Compound; Space group; System; Method; Remark; Result
monoclinic silicon monoarsenide; -; P at the As position (PAs), most favourable growth environment for this defect, position 4i, (x, y, z) = (0.33, 0, 0.33); r²SCAN+rVV10 with HSE06 band edges; -; formation energy E_f of the defect with charge 0 for a Fermi level at the top of the valence band -0.01 eV
Ba2GeS4; Pnma; Al at the Ge position (AlGe); r²SCAN+rVV10 with HSE06 band edges; The perfect crystal gains by a distortion that a defect or a carrier set off in another calculation, so it is probably unstable at 0 K, and these numbers are for the undistorted form; "unpaired-spin count for q = +1 0.00; unpaired-spin count for q = 0 1; unpaired-spin count for q = -1 0.00"
LiAg2PS4; I-42m; S vacancy (VS); r²SCAN with HSE06 band edges; -; "unpaired-spin count for q = +2 0.00; unpaired-spin count for q = +1 1; unpaired-spin count for q = 0 0.00"
geikielite (magnesium titanium trioxide); -; native Mg interstitial (Mg_i); r²SCAN with HSE06 band edges; further charges may be stable; luminescence band width at 300 K for capture of a hole by the defect with charge 0 0.48 eV